First-principles data

At the harmonic transition-state theory on optB88-vdW//rev-vdW-DF2 level, the reaction SiH4* + F* → SiH3* + HF* on Si-terminated IrSi(011) (axes b < a < c) precovered with 5.1 F per nm² (1.57 nm² cell) (remark: the same calculation in rev-vdW-DF2 missed its lab check on clean surfaces' barriers; an adsorbed state may be short-lived; it may split as it lands; the surface itself rearranges; the layer rearranges into a higher form than its reference, and a lower one may exist; the barrier may be too high, as the path starts above the reactants' lowest state; DFT didn't follow the whole path) shows a log10(kf/s⁻¹) at 200 °C, per site at unit coverages of -1.1, a log10(kf/s⁻¹) at 300 °C, per site at unit coverages of 1.2 and a log10(kf/s⁻¹) at 400 °C, per site at unit coverages of 2.8.

According to harmonic transition-state theory on r²SCAN+rVV10//rev-vdW-DF2, SiH2Cl2(ads) → SiH2Cl(ads) + Cl(ads) on WSi2(112) (tetragonal, Si termination, W precoverage 18.5 nm⁻²) (1.24 nm² of surface per periodic cell) (remark: the same calculation in rev-vdW-DF2 missed its lab check on clean surfaces' barriers; the surface itself rearranges; an adsorbed state may be short-lived; it may split as it lands; the layer is metastable; only an estimate, as no saddle converged; further bonds break past the saddle) has a log10 of the forward rate constant in s⁻¹ at 200 °C of 12.9, a log10 of the forward rate constant in s⁻¹ at 300 °C of 12.9 and a log10 of the forward rate constant in s⁻¹ at 400 °C of 12.8.

According to harmonic transition-state theory on r²SCAN+rVV10//rev-vdW-DF2, HCO* → CH* + O* on the Al-terminated NiAl(100) surface (remark: the same calculation in rev-vdW-DF2 missed its lab check on barriers) has a log10 of the forward rate constant in s⁻¹ at 200 °C of 8.7, a log10 of the forward rate constant in s⁻¹ at 300 °C of 9.5, a log10 of the forward rate constant in s⁻¹ at 400 °C of 10.1 and a log10 of the backward rate constant in site⁻¹ s⁻¹ at 300 °C and unit coverages of -0.6.

According to harmonic transition-state theory on rev-vdW-DF2, the reaction SiH2I2* → SiHI2* + H* on Co/Si-terminated CoSi(100) precovered with 1.9 (Cp) per nm² (1.56 nm² cell) (remark: this method missed its lab check on clean surfaces' barriers; it may split as it lands) has a log10 of the forward rate constant in s⁻¹ at 200 °C of 9.5, a log10 of the forward rate constant in s⁻¹ at 300 °C of 10.2 and a log10 of the forward rate constant in s⁻¹ at 400 °C of 10.7.

At the harmonic transition-state theory on rev-vdW-DF2 level, the HfSi(210) surface reaction CH2OH* → HCHO* + H* (Si-terminated slab, cell edges b < c < a) (remark: this method missed its lab check on barriers) shows a log10 of the forward rate constant in s⁻¹ at 200 °C of 8.5, a log10 of the forward rate constant in s⁻¹ at 300 °C of 9.2, a log10 of the forward rate constant in s⁻¹ at 400 °C of 9.7 and a log10 of the backward rate constant in site⁻¹ s⁻¹ at 300 °C and unit coverages of 1.4.

At the harmonic transition-state theory on r²SCAN+rVV10//rev-vdW-DF2 level, the elementary step Al(CH3CH(CH2)CH3)2(EtCp)(ads) → Al(CH3CH(CH2)CH3)2(ads) + EtCp(ads) on Ni2Al3(10-11) (Al termination) (remark: the same calculation in rev-vdW-DF2 missed its lab check on barriers; an adsorbate's ring lies on the surface, and has nearly left its metal) shows a log10 of the forward rate constant in s⁻¹ at 200 °C of 10.1, a log10 of the forward rate constant in s⁻¹ at 300 °C of 10.6 and a log10 of the forward rate constant in s⁻¹ at 400 °C of 10.9.

According to harmonic transition-state theory on r²SCAN+rVV10//rev-vdW-DF2, the dissociation of adsorbed SiHCl3 into adsorbed SiCl3 and H on CO-precovered Ni/Si-terminated NiSi(111) (8.6 CO/nm²) (1.16 nm² of surface per periodic cell) (remark: the same calculation in rev-vdW-DF2 missed its lab check on clean surfaces' barriers; the surface itself rearranges; may be too fast, as any rise to the separated fragments isn't counted) has a log10 of the forward rate constant in s⁻¹ at 200 °C of -8.9, a log10 of the forward rate constant in s⁻¹ at 300 °C of -5.4, a log10 of the forward rate constant in s⁻¹ at 400 °C of -2.9 and a log10 γ (reaction probability per gas-phase collision with the surface, no blocking by the layer, 300 °C) of -18.2.

At the harmonic transition-state theory on rev-vdW-DF2 level, CH3CH(CH3)OH* decomposition to CH3CH(CH2)OH* and H* on the (111) face of iridium carrying 3.1 acetylacetonate groups per square nanometer (1.61 nm² cell, acac: acetylacetonate) (remark: this method missed its lab check on clean surfaces' barriers; the layer has a lower arrangement that the search missed; the layer rearranges into a higher form than its reference, and a lower one may exist; the search may have missed a lower arrangement of the layer; may be too fast, as any rise to the separated fragments isn't counted) shows a log10 of the forward rate constant in s⁻¹ at 200 °C of -1.2, a log10 of the forward rate constant in s⁻¹ at 300 °C of 1.1, a log10 of the forward rate constant in s⁻¹ at 400 °C of 2.7 and a log10 γ (reaction probability per gas-phase collision with the surface, no blocking by the layer, 300 °C) of -12.8.

At the harmonic transition-state theory on optB88-vdW//rev-vdW-DF2 level, the reaction HCHO* → HCO* + H* on Rh(111) precovered with 1.9 acac per nm² (1.57 nm² cell, acac: acetylacetonate) (remark: the same calculation in rev-vdW-DF2 missed its lab check on clean surfaces' barriers) shows a log10 of the forward rate constant in s⁻¹ at 200 °C of 12.1, a log10 of the forward rate constant in s⁻¹ at 300 °C of 12.3, a log10 of the forward rate constant in s⁻¹ at 400 °C of 12.4 and a log10 of the backward rate constant in site⁻¹ s⁻¹ at 300 °C and unit coverages of 8.5.

According to harmonic transition-state theory on rev-vdW-DF2, the reaction C2H6* → 2 CH3* on Sc/Si-terminated ScSi(010) (axes c < a < b) (remark: this method missed its lab check on barriers) has a log10 of the forward rate constant in s⁻¹ at 200 °C of -9.2, a log10 of the forward rate constant in s⁻¹ at 300 °C of -5.5, a log10 of the forward rate constant in s⁻¹ at 400 °C of -2.8, a log10 of the backward rate constant in site⁻¹ s⁻¹ at 300 °C and unit coverages of -7.6 and a log10 of the reaction probability per incident gas molecule at 300 °C of -17.0.

According to harmonic transition-state theory on optB88-vdW//rev-vdW-DF2, the reaction Cu(acac)* → Cu(CH3C(O)CHC(CH2)O)* + H* on Al/Cu-terminated η2-CuAl(001) (axes b < c < a) (acac: acetylacetonate) (remark: the same calculation in rev-vdW-DF2 missed its lab check on barriers) has a log10 of the forward rate constant in s⁻¹ at 200 °C of 3.5, a log10 of the forward rate constant in s⁻¹ at 300 °C of 5.2, a log10 of the forward rate constant in s⁻¹ at 400 °C of 6.4 and a log10 of the backward rate constant in site⁻¹ s⁻¹ at 300 °C and unit coverages of 1.8.

At the harmonic transition-state theory on optB88-vdW//rev-vdW-DF2 level, the reaction Hf(NH2)Cl* + H* → Hf(NH2)* + HCl* on Hf/N-terminated HfN(100) (remark: the same calculation in rev-vdW-DF2 missed its lab check on barriers; the saddle is only one stage's, and another may be higher; freeing the products takes more than this barrier; DFT didn't follow the whole path; a reactant or product has no intact minimum) shows a log10(kf/s⁻¹) at 200 °C, per site at unit coverages of -27.2, a log10(kf/s⁻¹) at 300 °C, per site at unit coverages of -20.0 and a log10(kf/s⁻¹) at 400 °C, per site at unit coverages of -14.9.